Computed values

DFT (r2SCAN) gives Ac1 Ba2 Pt1 (space group Pnma, No. 62) a theoretical density of 6.90 g/cm³ and an E_coh of 3.86 eV atom⁻¹.
DFT (r2SCAN) gives SrZrNi2As2 (space group P63/mmc) a theoretical density of 6.66 g/cm³, an energy relative to competing phases of -11 meV atom⁻¹, an E_coh of 4.70 eV atom⁻¹ and a DOS(EF) of 0.34 per eV per atom.
DFT (r2SCAN) gives B6 La2 Ni21 (space group Fm-3m, No. 225) a theoretical density of 8.60 g/cm³, an E_coh of 5.16 eV atom⁻¹ and a DOS(EF) of 0.542 per eV per atom.
DFT (r2SCAN) predicts that Ba1 O12 Pb2 S3 (space group P1, No. 1) has a theoretical density of 5.65 g/cm³, an energy relative to competing phases of 2 meV atom⁻¹ and an E_coh of 4.69 eV atom⁻¹.
DFT (r2SCAN) gives Bi2 Gd3 O8 (space group Cm, No. 8) a theoretical density of 8.34 g/cm³, an energy relative to competing phases of 98 meV atom⁻¹ and an E_coh of 5.62 eV atom⁻¹.
DFT (r2SCAN) predicts that LaCu (space group Pnma) (no spin) has a theoretical density of 6.84 g/cm³, an E_coh of 4.08 eV atom⁻¹ and a DOS(EF) of 0.602 per eV per atom.
DFT (r2SCAN) predicts that In23 Sc8 Sr1 (space group P4/mmm, No. 123) has a theoretical density of 6.89 g/cm³, an energy relative to competing phases of 60 meV atom⁻¹, an E_coh of 3.16 eV atom⁻¹ and a DOS(EF) of 0.45 per eV per atom.
r2SCAN+rVV10 gives In2SnSe4 (space group Fddd) a theoretical density of 5.64 g/cm³, an energy relative to competing phases of 43 meV atom⁻¹ and an E_coh of 3.37 eV atom⁻¹.
r2SCAN+rVV10 predicts that Bi2Sn2Te5 (space group P-3m1) has a theoretical density of 7.08 g/cm³, an energy relative to competing phases of 0 meV atom⁻¹ and an E_coh of 2.98 eV atom⁻¹.
DFT (r2SCAN) gives CaRh6SiAs3 (space group P-6m2) a theoretical density of 9.06 g/cm³, an energy relative to competing phases of -37 meV atom⁻¹, an E_coh of 5.19 eV atom⁻¹ and a DOS(EF) of 0.43 per eV per atom.
DFT (r2SCAN) gives Pr2Mo2C3 (space group P21/c) a theoretical density of 7.52 g/cm³, an energy relative to competing phases of -49 meV atom⁻¹ and a DOS(EF) of 0.36 per eV per atom.
DFT (r2SCAN) predicts that In2 Mg3 S6 (space group C2, No. 5) has a theoretical density of 3.70 g/cm³, an energy relative to competing phases of 59 meV atom⁻¹ and an E_coh of 3.73 eV atom⁻¹.
r2SCAN+rVV10 gives LiScS2 (space group R-3m) a theoretical density of 2.72 g/cm³, an energy relative to competing phases of -92 meV atom⁻¹ and an E_coh of 5.03 eV atom⁻¹.
DFT (r2SCAN) predicts that Ca1 Co3 Si2 (space group Imma, No. 74) has a theoretical density of 5.57 g/cm³, an energy relative to competing phases of 52 meV atom⁻¹, an E_coh of 4.67 eV atom⁻¹ and a DOS(EF) of 0.42 per eV per atom.
r2SCAN+rVV10 predicts that SrLaO (space group C2/m) has a theoretical density of 3.59 g/cm³, an energy relative to competing phases of 55 meV atom⁻¹, an E_coh of 5.04 eV atom⁻¹ and a DOS(EF) of 0.44 per eV per atom.
r2SCAN+rVV10 predicts that C5H7ON3S·3H2O (space group P-1, No. 2) has a theoretical density of 1.53 g/cm³, an energy relative to competing phases of 96 meV atom⁻¹ and an E_coh of 4.29 eV atom⁻¹.
r2SCAN+rVV10 predicts that ordered Mg0.75Cd0.25 (space group Pm-3m, No. 221) has a theoretical density of 3.60 g/cm³, an energy relative to competing phases of 19 meV atom⁻¹, an E_coh of 1.74 eV atom⁻¹ and a DOS(EF) of 0.38 per eV per atom.
r2SCAN+rVV10 predicts that Bi1 Cs2 Sb2 (space group Fmmm, No. 69) has a theoretical density of 5.02 g/cm³, an energy relative to competing phases of 30 meV atom⁻¹ and an E_coh of 2.41 eV atom⁻¹.
DFT (r2SCAN) predicts that Ge2 Te3 (space group P-1, No. 2) has a theoretical density of 4.70 g/cm³, an energy relative to competing phases of 14 meV atom⁻¹ and an E_coh of 2.96 eV atom⁻¹.
r2SCAN+rVV10 predicts that Ir2 O7 Sr3 (space group P2/c, No. 13) has a theoretical density of 8.02 g/cm³, an energy relative to competing phases of 28 meV atom⁻¹ and an E_coh of 5.49 eV atom⁻¹.
DFT (r2SCAN) gives Mg2PtGe2 (space group C2/m) a theoretical density of 7.10 g/cm³, an energy relative to competing phases of 27 meV atom⁻¹, an E_coh of 3.85 eV atom⁻¹ and a DOS(EF) of 0.27 per eV per atom.
r2SCAN+U gives Cu16 Mg7 O32 Ti1 (space group C2, No. 5) a theoretical density of 4.63 g/cm³ and an energy relative to competing phases of 122 meV atom⁻¹.
r2SCAN+rVV10 predicts that Ba1 Cu1 Sb2 (space group P4/nmm, No. 129) has a theoretical density of 6.46 g/cm³, an energy relative to competing phases of 54 meV atom⁻¹, an E_coh of 3.62 eV atom⁻¹ and a DOS(EF) of 0.51 per eV per atom.
DFT (r2SCAN) gives Al2 Ca1 Pt2 (space group P4/nmm, No. 129) a theoretical density of 8.72 g/cm³, an energy relative to competing phases of 7 meV atom⁻¹, an E_coh of 5.23 eV atom⁻¹ and a DOS(EF) of 0.49 per eV per atom.